Simulation summary

compound, space group, system, functional, ionization energy [eV], experimental value
monoclinic Sn2GeSe6, #12, "freestanding sheet, 1-layer", PBE+D3(BJ), 5.78, -
beta-HgS, F-43m, "(110) surface, 22.9 Å film", PBEsol+D3(BJ), 5.54, HgS (phase not stated): ionisation energy = 5.9 eV (photoelectric threshold)